crystal  space group  system  method  remark  surface energy per unit area [J m⁻²]
Cs16SeF15 (110) surface  Fm-3m, No. 225  -  DFT-r2SCAN  perhaps lowered by a distortion  0.10
GaMo6Ge (110) surface  Pm-3, No. 200  -  DFT-r2SCAN  -  2.77
Pt2Mg5K (013) surface  Immm, No. 71  -  r2SCAN+rVV10  -  0.79
MgZnSn  F-43m  (110) surface  DFT-r2SCAN  -  0.78